DFT (LDA) predicts that Ni₂Cu₄Al [R3m, no. 160] (remark: doubtful: it includes the strain energy of another functional's geometry) has a formation enthalpy of -0.02 eV per atom.

DFT-HSE06 predicts that NbRh [P21/m] (remark: doubtful: it includes the strain energy of another functional's geometry) has a formation enthalpy of -0.57 eV per atom.

r2SCAN+D3(BJ) gives a nanosheet of PtPd₂Te₃Se₃ [R3, no. 146] (1-layer slab) a formation enthalpy of -0.19 eV per atom.

DFT-PBEsol predicts that ordered Ba₀.₅Sr₀.₅AlNbO₅ [C2, no. 5] has a formation enthalpy of -2.98 eV per atom.